Calculated properties

formula; space group; functional; effective mass of electrons [m_0]
Zr₃HfPb₄S₁₂; Pm; GGA-PBEsol; 0.73